Computed values

SevenNet-l3i5 (machine-learned potential) gives MgZnSnO4 (Imma) (+2.4% biaxial strain in the (001) plane) a volume of 12.0 A^3/atom.

PBEsol gives ScInN2 (P3m1, no. 156) a lattice parameter along the a axis of 3.536 Å, a unit-cell parameter c of 5.460 Å, a mass density of 5.274 g/cm^3, an avg. NN distance rNN of 2.111 Å, a minimum first-shell distance around N of 2.094 Å and a maximum distance from N to its first-shell neighbors of 2.179 Å.

PET-OMat-S (machine-learned potential) predicts that ZnPbTe2 (R-3m, no. 166) has a softest optical mode frequency at q = 0 (negative if unstable) of -34.08 cm-1.

PBE gives Mn3NiCu2Al6 (P2/m) (at 6 GPa) a magnetic moment per atom of 0.49 Bohr magnetons per atom.

PBEsol predicts that MgZn3O4 (P3m1) has a CBM effective mass of 0.20 m_e.

PW91 gives GaAlSbBi (P3m1, no. 156) (under biaxial strain of +1.5% in the (0001) plane) a strain energy of 4.343 meV/atom and an average in-plane stress (tensile positive) of 1.402 GPa.

r²SCAN gives NbVTiN3 (P3m1, no. 156) an enthalpy of formation of -1.43 eV per atom.

HSE06 predicts that ScGa2AlN4 (P-42m) (at 12 GPa) has a calculated minimum direct band gap of 4.682 eV.